Computed values

Cu3AlIn2O6 (space group C2/m) was studied in PBE (remark: doubtful: it includes the strain energy of another functional's geometry), where its enthalpy of mixing ΔH_mix from the R-3m end members CuInO2 and CuAlO2 equals 30.16 meV atom⁻¹.